| Compound | System | Method | Remark | Result |
|---|---|---|---|---|
| amorphous Si3N4 surface with 4.3 NH2 nm⁻² and 4.3 NH nm⁻² | reaction N-H* + Ta(NMe2)5 → N-Ta(NMe2)4* + HNMe2 (Ta(NMe2)5 = pentakis(dimethylamido)tantalum), supercell area 1.16 nm², p_gas = 10 Pa | transition-state theory on rev-vdW-DF2//r2SCAN+rVV10 | this method missed its lab check on sticking probabilities; its edge-sharing tetrahedra may be unusually reactive; one patch of a glass that a learned potential made; the slab has a lower form | Arrhenius activation energy of the reaction from the adsorbed state (250 °C) 0.57 eV; log10 of the rate constant of the reaction from the adsorbed state in s⁻¹ (250 °C) 6.2; log10 of the reverse rate constant in s⁻¹ (250 °C) 8.2; log10 of the reaction probability per collision (250 °C) -5.4 |
| bare tungsten(110) | reaction AlMe2(OiPr) → AlMe(OiPr)* + Me* (AlMe2(OiPr) = isopropoxodimethylaluminium) at a full inhibitor layer of acetic acid (bound by AcOH → C2H3O2* + ½ H2; 7.4 per nm²), less one molecule per cell,, supercell area 1.48 nm², p_gas = 10 Pa | transition-state theory on rev-vdW-DF2//r2SCAN+rVV10 | not checked against measurements; from a constrained structure, not a true saddle; the inhibitors move aside, over an unknown barrier; with estimated vibrations | Arrhenius activation energy of the reaction from the adsorbed state (250 °C) 1.72 eV; log10 of the rate constant of the reaction from the adsorbed state in s⁻¹ (250 °C) -5.9; log10 of the reverse rate constant in s⁻¹ (250 °C) -5.1; log10 of the reaction probability per collision (250 °C) -21.0 |
| a-SiO2 slab with 4.1 surface OH per nm² | reaction O-H* + MoO2Cl2 → O-MoO2Cl* + HCl at a full inhibitor layer of methanesulfonic acid (bound by MeSO3H + OH* → CH3SO3* + H2O; 3.4 per nm²), less one molecule per cell,, supercell area 1.45 nm², p_gas = 10 Pa | transition-state theory on r2SCAN+rVV10 | not checked against measurements; one patch of a glass that a learned potential made; the slab has a lower form; with estimated vibrations | Arrhenius activation energy of the reaction from the adsorbed state (400 °C) 0.83 eV; log10 of the prefactor of the reaction from the adsorbed state in s⁻¹ (400 °C) 11.6; log10 of the rate constant of the reaction from the adsorbed state in s⁻¹ (400 °C) 5.4; log10 of the reverse rate constant in s⁻¹ (400 °C) 12.7; log10 of the reaction probability per collision (400 °C) -6.8 |
| bare Ru(0001) | reaction RuCp2 → C10H9Ru* + H* (by C-H scission; RuCp2 = bis(cyclopentadienyl)ruthenium) at a full inhibitor layer of 3-hexyne (bound by hexyne → C6H9* + ½ H2; 3.2 per nm²), 1.57 nm² cell, gas at 10 Pa | transition-state theory on r2SCAN+rVV10 | not checked against measurements; a higher saddle may lie on the way; the inhibitors move aside, over an unknown barrier; with estimated vibrations | Arrhenius activation energy of the reaction from the adsorbed state (250 °C) 2.61 eV; log10 of the prefactor of the reaction from the adsorbed state in s⁻¹ (250 °C) 12.1; log10 of the rate constant of the reaction from the adsorbed state in s⁻¹ (250 °C) -13.1; log10 of the reverse rate constant in s⁻¹ (250 °C) 5.4; log10 of the reaction probability per collision (250 °C) -23.9 |
| amorphous Al2O3 with 7.2 OH per nm² | reaction O-H* + MoO2Cl2 → O-MoO2Cl* + HCl at a full inhibitor layer of chlorotrimethylsilane (bound by SiMe3Cl + H* → SiC3H9* + HCl; 2.7 per nm²), 1.11 nm² cell, gas at 10 Pa | transition-state theory on HSE06-D3(BJ)//r2SCAN+rVV10 | not checked against measurements; one patch of a glass that a learned potential made; the slab has a lower form; with estimated vibrations | Arrhenius activation energy of the reaction from the adsorbed state (400 °C) 0.74 eV; log10 of the rate constant of the reaction from the adsorbed state in s⁻¹ (400 °C) 7.7; log10 of the reverse rate constant in s⁻¹ (400 °C) 8.5; log10 of the reaction probability per collision (400 °C) -5.2 |
| a-HfO2 slab with 6.7 surface OH per nm² | reaction [C4H10O3P]H* + HfCl4 → [C4H10O3P]HfCl3* + HCl at a full inhibitor layer of butylphosphonic acid (bound by BuPO3H2 + OH* → PC4H10O3* + H2O; 3.3 per nm²), supercell area 1.19 nm², p_gas = 10 Pa | transition-state theory on rev-vdW-DF2//r2SCAN+rVV10 | not checked against measurements; an unconfirmed saddle; one patch of a glass that a learned potential made; with estimated vibrations | Arrhenius activation energy of the reaction from the adsorbed state (250 °C) 0.47 eV; log10 of the rate constant of the reaction from the adsorbed state in s⁻¹ (250 °C) 8.6; log10 of the reverse rate constant in s⁻¹ (250 °C) 11.9; log10 of the reaction probability per collision (250 °C) -0.5 |